Computed values

Q: What does DFT-r2SCAN give for intragranular diffusion of Ti in bulk Cu (remark: this method missed its lab check)?
A: The energy of the substitutional Ti above the most stable state of Ti there is 0.00 eV and the energy of the pair of substitutional Ti and a vacancy on Cu sites above the most stable state of Ti there is 1.13 eV.

Q: What does RPBE give for interface diffusion of Ti along the Ir(111)‖3C-SiC(111) coincidence interface (Si-terminated 3C-SiC) (4:3 surface unit cells, twist angle 30°, in-plane strain in SiC of 1.9% and 1.9%) (remark: the same calculation in r2SCAN missed its lab check; an idealized interface)?
A: The energy of the substitutional Ti above the most stable state of Ti there is 0.00 eV and the energy of the pair of substitutional Ti and a vacancy on Ir sites above the most stable state of Ti there is 1.01 eV.